Simulation summary

Calculations on the step running along the [001] direction on the (110) facet of WSi2 (C11b, no reconstruction, single-height step) with r2SCAN+rVV10 on rescaled PBEsol geometries (remark: not checked against measurements; fitted to a few narrow terraces) yield a step-step interaction coefficient A (energy per unit length A/w², terrace width w) of 848 meV Å.

Calculations on an O–Hf defect pair (O_i–Hf_Si) in α-quartz SiO2 (P3221) (charge +2, spin 1, about C1 symmetry, nucleus: Si with 4 O at 1.56 to 1.90 Å, 2.73 Å from the atom with the most spin) with DD-PBE0 on HSE06 geometries yield a Voronoi spin population of the atom of 0.021 electrons.

With HSE06 on r2SCAN geometries, we obtain for an O atom (bonded to 1 In, 1 Ga and 1 Zn; 3.24 Å from the defect) at an O vacancy holding one H (charge -1; as H on metal; the missing O was bonded to 3 In and 1 Zn; nearest metals In at 1.7 Å, Zn at 1.7 Å, In at 2.1 Å, In at 2.5 Å and Ga at 3.6 Å) in amorphous-phase InGaZnO4 (remark: such values missed their lab check; a learned potential made the glass; it may ionize in a larger cell; metals trap two of the electrons, and in HSE06 such forms are almost never as stable as charge +1) a ¹⁷O quadrupole coupling constant (C_Q) of 4.72 MHz.

With RPBE, we obtain for N diffusion along the coincidence interface of Mo(110) with Ru(0001) (matched at 15:16 surface cells, rotated by 24.7°, Ru strained by 3% and 0.9%) (remark: the same calculation in r2SCAN missed its lab check; an idealized interface) a migration activation energy Em of the N interstitial along [-111] of 1.18 eV and a migration activation energy Em of the N interstitial along [1-12] of 1.18 eV.

Calculations on a hydroxyl's O at interstitial H (charge +1) in amorphous-phase In2O3 with r2SCAN with half a core hole (remark: such values missed their lab check; a learned potential made the glass; some sites aren't minima in HSE06; some sites include a lasting rearrangement of the glass) yield an O K-edge XAS onset energy averaged over 29 sites (at a cross section of 0.25 Mb, broadened by 1 eV, aligned to the experimental ZnO peak) of 533.19 eV, an O K-edge onset (σ = 0.25 Mb, 1 eV broadening, calibrated to expt. ZnO peak, min. of 29 sites) of 532.44 eV, a highest O K-edge XAS onset energy among 29 sites (at a cross section of 0.25 Mb, broadened by 1 eV, aligned to the experimental ZnO peak) of 534.17 eV, a standard deviation (1σ) of the O K-edge absorption onset over 29 sites of 0.42 eV, a 6-site average of the K-shell photoabsorption threshold Eth of O in 2-fold In coordination (0.25 Mb crossing, 1 eV smearing, calibrated to the experimental ZnO peak position) of 532.72 eV and a 22-site average of the K-shell photoabsorption threshold Eth of O in 3-fold In coordination (0.25 Mb crossing, 1 eV smearing, calibrated to the experimental ZnO peak position) of 533.31 eV.

With binary-encounter-Bethe (BEB) theory on G0W0 levels//ωB97X-D3(BJ), we obtain for gaseous nPr (name: propyl radical) (remark: not checked against measurements) a total electron impact ionisation cross-section at 70 eV of 8.96 Å², a total electron impact ionisation cross-section at 100 eV of 8.66 Å², a total electron impact ionisation cross-section at 200 eV of 6.79 Å², a total electron impact ionisation cross-section at 500 eV of 3.93 Å² and a total electron impact ionisation cross-section at 1000 eV of 2.37 Å².

With RPBE//rev-vdW-DF2, we obtain for the reaction Ru(chd)(CO)3(g) + O3(g) → Ru(s) + C6H6(g) + 3 CO2(g) + H2(g) (chd: 1,3-cyclohexadiene) (remark: this method missed its lab check, putting depositions too far uphill) an electronic energy change of the reaction, ΔE of -8.50 eV, a reaction free energy at 200 °C with each gas at 1 bar of -10.35 eV, a reaction free energy at 300 °C with each gas at 1 bar of -10.70 eV and a reaction free energy at 400 °C with each gas at 1 bar of -11.05 eV.

Calculations on the aqueous cleavage of the Si-O bond of Si(OH)3-OSiH3 (a cluster model of SiO2) by H3PO4 (4 further explicit waters, etchant at 1 mol/L, associative path) with LC-ωPBE-D3(BJ)/SMD//B3LYP-D4 (remark: this method missed its lab check) yield a Gibbs energy change ΔG for forming the prereaction complex from the separated reactants at 25 °C of 22.6 kJ/mol, a free energy of the adduct intermediate relative to the isolated reactants at 25 °C of 49.9 kJ/mol, a ΔG_TS2 (Si-O breaking + H transfer, T = 25 °C, relative to the free reactants) of 64.7 kJ/mol and a G_rel of the product complex (25 °C, reference: infinitely separated reactants) of 25.4 kJ/mol.

With LAK on r2SCAN geometries, we obtain for an O atom (bonded to 2 Ga and 1 Zn; to 3 Ga without the defect; 3.35 Å from the defect) at an O vacancy holding one H (charge +1; as H on metal; the missing O was bonded to 1 Ga and 2 Zn; nearest metals Zn at 1.6 Å, Zn at 1.9 Å, Ga at 2.8 Å, Ga at 3.2 Å and Ga at 3.4 Å) in amorphous Ga-Zn oxide (Ga:Zn = 1:1) (remark: such values missed their lab check; a learned potential made the glass; includes a lasting rearrangement of the glass) a ¹⁷O quadrupole coupling constant (C_Q) of 4.50 MHz.

With r2SCAN+rVV10//rev-vdW-DF2, we obtain for Ir(MeCp)(cod) adsorbed on Ir(111) precovered with 5.0 O per nm² (1.61 nm² cell, cod: 1,5-cyclooctadiene) (remark: the same calculation in rev-vdW-DF2 missed its lab check on clean surfaces) an Ead (negative = bound) of -1.85 eV and a change in adsorbate binding energy from the clean surface (positive = weakened, negative = strengthened) of -0.20 eV.

Calculations on a cluster of 2 manganese atoms on the molybdenum (110) surface with half a monolayer of oxygen ordered (2×1) in threefold hollow sites (lowest-energy configuration found, surface reaction allowed) with PBEsol (remark: the same calculation in r2SCAN+rVV10 missed its lab check; it reacts with the surface, and a lower structure may well be missing) yield a cluster binding energy per atom vs. separated adatoms on the surface (positive = bound) of 0.32 eV and a per-atom atomization energy of the supported cluster, to free atoms and the bare surface of 3.29 eV.

Calculations on a Cl atom (bonded to B; one of 2 alike) of intact adsorbed BCl3 on (0001) face of beta-Si3N4 bearing 6.0 OH and 6.0 NH species per square nanometre (θ = 0.67 nm⁻²) with PBEsol ΔSCF on r2SCAN+rVV10 geometries (remark: its lab check passed, but had no case like this; the surface is metastable, as it has a lower form; a bond of the surface opens) yield a Cl 2p3/2 core-level binding energy (CLBE, from the surface's pre-adsorption vacuum level, aligned to one measured peak) of 204.17 eV.